HfO$_{2}$(001) (monoclinic, clean surface), surface Hf atom (bonded to 6 O; 0.8 Å below the adsorbate-free surface's top heavy atom) beside intact adsorbed SiH4, adsorbate coverage of 0.95 per nm² | HSE06 ΔSCF on r2SCAN+rVV10 geometries (remark: its lab check passed, but had no case like this; the surface is metastable, as it has a lower form; its calibration, in a metal, may not carry over; at best metastable, as a reacted form is lower; a bond of the surface opens; less sure for a transition metal in a compound) | E$_{B}$(Hf 4f7/2) (adsorbate-free surface E$_{vac}$ = 0, calibrated to one experimental line): 22.23 eV